formula & symmetry & system & method & volume [Å³/atom] \\
\hline
PtSi$_{4}$Ti$_{3}$ & Pm & -4.5% uniaxial deformation along [001] & DFT (r2SCAN) & 14.5 \\
Nb2WMoSe8 & Pmm2 & - & r2SCAN+D3(BJ) & 21.2 \\
Co$_{2}$O$_{4}$PbPd & P2/m & +0.75% uniaxial deformation along [010] & DFT (PBEsol) & 11.3 \\
AsB$_{4}$N$_{2}$P & Imm2 & - & DFT-LDA & 12.1 \\